Calculated properties

HISS + transition-state theory with a kT/h prefactor predicts that Si DB with Si_2O backbonding near the Al₂O₃/Si(001) interface (0.6 Å into the Si from interface 1, the upper (001) face of Si against Al2O3, total charge +1, reaction: Si-H + H in a bond of the channel → bare Si + H2) (remark: one path at one site in one model; an end point may not be fully relaxed; more than one step, with one saddle converged; the same calculation in HSE06 missed its lab check) has a base-10 logarithm of the zero-point-corrected forward rate in s⁻¹ at 125 °C of 0.3 and a base-10 logarithm of the zero-point-corrected forward rate in s⁻¹ at 400 °C of 5.7.

PBEsol at r2SCAN's lattice gives Si on Hf's site next to interstitial H in HfO2 in Pca21 (charge -1, C1 symmetry, local vibrational mode: the 3rd highest of 6, a bend or wag of H across its bond to Si) a harmonic frequency ω of 901 1/cm.

HSE06 predicts that an O vacancy near the interface of Al2O3 on GaN(0001) (1.1 Å into the amorphous Al2O3 from interface 2, the N face, (000-1), of GaN against Al2O3, total charge 0, reaction: among the atoms of the O vacancy + H2, a step that breaks O-Al, Al-O, Al-Al, Al-H and O-H and forms Al-O, Al-H, Al-H, Al-O, Al-H, Al-O and Al-H) (remark: one path at one site in one model; the start differs between HSE06 and r2SCAN; not checked against measurements) has a reaction energy of -1.74 eV.

r²SCAN gives the O atom (of those within 4 Å) whose 1s level changes most at an O vacancy (charge 0) in amorphous ternary oxide containing indium and zinc in a mole ratio of 1 to 1 (remark: such values missed their lab check; a learned potential made the glass; some sites may ionize in a larger cell; some sites aren't minima in HSE06; some sites include a lasting rearrangement of the glass) an absolute value of C_Q(¹⁷O), averaged over 15 sites of 2.52 MHz, a smallest absolute ¹⁷O quadrupole coupling constant C_Q among 15 sites of 1.14 MHz, an upper end of the range of ¹⁷O C_Q magnitudes across 15 sites of 3.59 MHz, a spread (1 s.d.) in the absolute value of the nuclear quadrupole coupling constant C_Q of ¹⁷O among 15 sites of 0.75 MHz, an unsigned ¹⁷O QCC (C_Q), avg. of the 5 O(2 In, 2 Zn) sites of 2.78 MHz and an unsigned ¹⁷O QCC (C_Q), avg. of the 5 O(1 In, 3 Zn) sites of 2.01 MHz.

harmonic transition-state theory on RPBE//rev-vdW-DF2 gives the dissociation of adsorbed SiH₂OH into adsorbed SiHOH and H on W(110) a base-10 logarithm of the per-site reverse rate constant in s⁻¹ at 300 °C and unit coverages of 8.9.

HSE06-D3(BJ)//r2SCAN+rVV10 gives the etch step (*Si)GeHCl2 + H2O(g) → *SiH + GeHCl2(OH)(g) (H2O breaking the last Ge-Si back bond) on Si(111) surface with each topmost Si atom bonded to one H atom (A_cell = 1.15 nm²) (remark: not checked against measurements) an energy of adsorption before reaction (negative = favourable) of -0.24 eV, a reaction energy from separated reactants to separated products of 0.57 eV, a ΔE (separated reactants → adsorbed products) of 0.23 eV and an E_des of the gaseous product of 0.34 eV.

RPBE on rescaled r2SCAN geometries gives an unsupported nanowire of diameter 0.43 nm with its axis along [110], made of NZr in Fm3̄m (wire stoichiometry Zr₂N₂, 4 atoms in the 1D unit cell, temperature 300 K, axial current flow) (remark: not checked against measurements; gapped, so only thermal carriers conduct and the value is very unsure) a ballistic conductance of 0.0032 G₀, a Sharvin conductance per unit area of 0.0017 ×10¹⁵ S/m², a ballistic conductance per area normalized to the bulk value of 0.0015 and a σ/σ_bulk in the constant relaxation time approximation with τ = τ_bulk of 0.0003.

PBEsol predicts that HfO₂:Y,F (antipolar Pbca, Y = 3.12% of cations, F = 1.56% of anions) (fully relaxed, single Hf₃₁YO₆₃F SQS) (remark: not checked against measurements) has a ΔE relative to the polar Pca2_1 phase of -15.2 meV per formula unit.